1. α-cristobalite SiO2(101) with 4.9 single silanols per nm², reaction Ge-O-H* + Hf(NMe2)4 → Ge-O-Hf(NMe2)3* + HNMe2 (next cycle's ligand exchange; following O-H* + GeCl4 → O-GeCl3* + HCl and then O-GeCl3* + H2O → O-GeCl2(OH)* + HCl and then O-GeCl2(OH)* + H2O → O-GeCl(OH)2* + HCl and then O-GeCl(OH)2* + H2O → O-Ge(OH)3* + HCl; the grafted Ge is bonded to one O of the surface), 1.63 nm² cell: rev-vdW-DF2//r2SCAN+rVV10 (remark: not checked against measurements; includes a rearrangement after desorption; other bonds change too) desorption energy of the gaseous product -0.02 eV